When a C atom (in a molecule with no bond to the surface; bonded to 3 H and N; one of 8 alike) of intact adsorbed Sn(NMe2)4 on (101) face of alpha-cristobalite SiO2 carrying 4.9 hydroxyls per square nanometre as single silanols (surface coverage 0.61 nm⁻²) is calculated with PBEsol ΔSCF on r2SCAN+rVV10 geometries (remark: its lab check passed, but had no case like this), the C 1s XPS binding energy referred to the vacuum level of the surface before adsorption and calibrated to a single measured peak is 291.64 eV.
We ran PBEsol ΔSCF on r2SCAN+rVV10 geometries on a C atom (bonded to 3 H and C) of intact adsorbed BuSH on bare TiN (100) substrate (surface coverage 0.86 nm⁻²) (remark: its lab check passed, but had no case like this; the hole is probably overscreened in this small cell) and found that its C 1s core-level binding energy (CLBE, Fermi-level reference, aligned to one measured peak) is 286.09 eV.